Simulation summary

formula	symmetry	system	functional	ρ × λ parallel to the c axis [10⁻¹⁶ Ω m²]
Sr2Pd3Ge	No. 166	-	DFT (r2SCAN)	11.43
CdLa3Y2	No. 123	-	DFT-PBEsol	29.60
BaLu2As2	No. 139	-	DFT (r2SCAN)	22.58
Nb2Si	I4/mcm	on the lattice of Mo2Si	DFT-PBEsol	9.840
Ru2CuAl	No. 123	-	DFT (r2SCAN)	7.471
Zr2CuH2	No. 139	-	DFT (r2SCAN)	13.69
NbSi2C3	P3m1	-	DFT (r2SCAN)	18.19
GeSiC	No. 156	at 6 GPa	DFT (r2SCAN)	23.49